HSE06 predicts that ZnSr$_{2}$S$_{3}$ (space group Pnma) has a phonon thermal conductivity along a at 300 K from the BTE with HSE06 force constants of 1.40 W/(m K), a phononic thermal conductivity κ$_{ph}$ parallel to the crystallographic b axis at 300 K from the BTE at the HSE06 level of 2.62 W/(m K), a κ$_{L}$ along c at 300 K (HSE06, phonon BTE) of 1.28 W/(m K), a κ-weighted median phonon MFP (HSE06, BTE, 300 K) of 16.4 nm, a direction-averaged LTC in the isotopically pure limit at 300 K (phonon BTE at the HSE06 level) of 1.78 W/(m K) and a fractional four-phonon scattering rate Γ$_{4}$/Γ$_{tot}$ of heat-carrying phonons at 300 K from the HSE06 Boltzmann transport equation (BTE) of 7.7 %.